Zr<sub>6</sub>CoSb<sub>2</sub> (P-62m, hexagonal) / r²SCAN / energy release (−ΔE) on reactive uptake of H<sub>2</sub> 1.58 eV per molecule / relative mass taken up as H<sub>2</sub> in the first step 0.71 %
Zr<sub>5</sub>ZnSb<sub>3</sub> (P6<sub>3</sub>/mcm, hexagonal) / r²SCAN / energy release (−ΔE) on reactive uptake of H<sub>2</sub> 0.72 eV per molecule / relative mass taken up as H<sub>2</sub> in the first step 0.43 %